[optB88-vdW] umangite (Cu₃Se₂), (100) surface plane, d_slab = 12.8 Å: vacuum work function = 5.65 eV
[GGA-PBEsol] wurtzite-derived MgGeN₂, (010) surface plane, d_slab = 6.6 Å: electron affinity = 3.43 eV